Simulation summary

According to DFT-LDA, tetragonal Nb1 Pt2 Zn1 [P4/mmm] (lattice parameters set to MgNbPt2 values) has a density of states within about 0.2 eV of the Fermi energy of 0.380 states/eV per atom.